First-principles data

Task: estimate the r²SCAN result for AgMn2GaSe4 (I-42m) (remark: not the ground state).
Answer: formation enthalpy -0.73 eV/atom

Q: What does vdW-DF-cx give for cubic YSc3Ag4 (Im-3m) (remark: doubtful: it includes the strain energy of another functional's geometry)?
A: The formation enthalpy is -0.31 eV/atom.

Q: What does r²SCAN give for rhombohedral Be2Zn3S3Se2 (R3m)?
A: The formation enthalpy is -0.95 eV/atom.

Q: What does MS1 give for monoclinic MgLa2HfO6 (C2/m)?
A: The formation enthalpy is -3.51 eV/atom.

Q: What does GGA-PBEsol give for trigonal W2MoSnC4 (P3m1)?
A: The formation enthalpy is 0.54 eV/atom.

Q: What does GGA-PBEsol give for Mn3Co (Pm-3m) (remark: doubtful)?
A: The formation enthalpy is -0.03 eV/atom.

Task: estimate the r²SCAN result for monoclinic Cu3Al3Se4S2 (Cm).
Answer: formation enthalpy -0.70 eV/atom

Task: estimate the r2SCAN+D4+SOC result for orthorhombic Ga2PAs (Pmn21) (remark: doubtful: it includes the strain energy of another functional's geometry).
Answer: formation enthalpy -0.48 eV/atom

Q: What does r2SCAN+SOC give for BaN2 (C2/c)?
A: The formation enthalpy is -0.66 eV/atom.
As measured, BaN2 (C2/c) has a formation enthalpy of -172 kJ/mol.

Task: estimate the r²SCAN result for orthorhombic Cd4ZnS4Te (Imm2).
Answer: formation enthalpy -0.76 eV/atom

Q: What does MACE-MPA-0+D3(BJ) (machine-learned potential) give for triclinic IBrCl2 (P-1) (remark: doubtful: it relaxed to a cell whose proportions differ from the given one's by over 8%)?
A: The formation enthalpy is -0.53 eV/atom.

Task: estimate the SevenNet-l3i5 (machine-learned potential) result for TiNbAl (P63/mmc).
Answer: formation enthalpy -0.34 eV/atom

Task: estimate the rVV10 result for tetragonal PtCuAl2 (I4/mmm).
Answer: formation enthalpy -0.60 eV/atom

Task: estimate the RPA@r2SCAN result for hexagonal TeAsBr (P63mc).
Answer: formation enthalpy -0.28 eV/atom

Q: What does GGA-PBEsol give for Cd4SeO3 (P-43m)?
A: The formation enthalpy is -0.83 eV/atom.

Task: estimate the r2SCAN+D3(BJ) result for triclinic Ge4AsP3Se4 (P1).
Answer: formation enthalpy -0.11 eV/atom